Computed values

r2SCAN+D3(BJ)-ATM run on SrAg2Al5 (Immm), Li atom occupying an Ag lattice site (LiAg), substitution level 1/8 finished: DOS within ~0.4 eV of E_F = 0.271 states/eV per atom
hybrid DFT (HSE06) run on In2Ga3Al2N7 (Cm), Se atom occupying a N lattice site (SeN) (next to 3 Al and 1 Ga), substitution level 1/21 finished: calculated largest energy gap near the Fermi level = 2.006 eV, calculated HOMO-LUMO gap = 0.000 eV
PBEsol+U run on MgCoCrS4 (Imma) finished: calculated largest energy gap near the Fermi level = 0.834 eV, calculated HOMO-LUMO gap = 0.834 eV
SevenNet-l3i5 (machine-learned potential) run on Co5Cu2 (R-3m) finished: C44 = 66.57 GPa, Poisson's ratio ν_H in the Hill approximation = 0.342, polycrystalline longitudinal sound velocity = 5.810 km/s, polycrystalline transverse sound velocity = 2.845 km/s, elastic-constant Debye temperature T_D = 425.0 K
hybrid DFT (HSE06) run on CaHfV2O8 (I-4m2) finished: average volume per atom = 12.4 Å^3/atom
r2SCAN+D3(BJ)+SOC run on Hf2TaSSe5, neutral S-on-Se antisite (site 2 of 5) in a sheet, 27-atom cell finished: WF = 4.95 eV
DFT (r2SCAN) run on Ba2AuP, (110) film, ~8 Å thick, indexed on the ordered crystal's axes, outermost P replaced by Bi (remark: doubtful: the gap is so narrow that the bands may be crossed or inverted) finished: calculated minimum vertical band gap = 0.133 eV
SG4 run on Rb2K2CdP2 (R-3m), (11-20) surface, 8.7 Å slab finished: ionization energy = 2.59 eV
hybrid DFT (HSE06) run on W2IrRh (I4/mmm) finished: DOS within ~0.4 eV of E_F = 0.358 states/eV per atom
HSE03 run on Pd5Cu4 (I4/mmm), (101) surface, 6.7 Å slab finished: WF = 4.83 eV
MS-PBEl run on V (Pm-3n), (001) surface, 4.1 Å film finished: DOS within ~0.2 eV of E_F = 1.794 states/eV per atom
HSE03 run on TbH2O2Cl (P2_1/m), (010) surface, 5.4 Å slab (remark: not the ground state) finished: ionization energy = 7.35 eV